Computed values

TaRh2Al3 (P4/mmm) by PET-MAD-S 1.6 (machine-learned potential) (remark: without LO-TO splitting) → top zone-centre optical mode 387 cm^-1
AlSBr (C2/m) by PET-OMat-S+D3(BJ) (machine-learned potential) (remark: without LO-TO splitting) → top zone-centre optical mode 493 cm^-1
Bi2Ag2RbK3 (Pm) by DFT (PBEsol) (remark: without LO-TO splitting) → top zone-centre optical mode 170 cm^-1
CuSc4AlTe8 (P-42m), on the lattice of CuIn4AlTe8 by PET-OMat-S (machine-learned potential) (remark: without LO-TO splitting) → top zone-centre optical mode 296 cm^-1
HgCdSe2 (Cm), +0.75% equibiaxial strain in (001) by Stillinger-Weber (force field) (remark: without LO-TO splitting) → top zone-centre optical mode 245 cm^-1
MoRuNb2 (Pmmm) by DFT (LDA) (remark: without LO-TO splitting) → top zone-centre optical mode 273 cm^-1
GeTiO4 (Cc), +1% equibiaxial strain in (100) by HSE12 (remark: without LO-TO splitting) → top zone-centre optical mode 1069 cm^-1
Sr2InO3H (I4mm) by DFT (r2SCAN) (remark: without LO-TO splitting) → top zone-centre optical mode 1008 cm^-1